First-principles data

r2SCAN run on monoclinic K2TiO4(11-1) surface (space group C2/c, monoclinic) finished: surface energy = 0.50 J/m²
r2SCAN run on monoclinic Sr5O9As2(101) surface (space group P21, monoclinic) finished: surface energy = 0.64 J/m²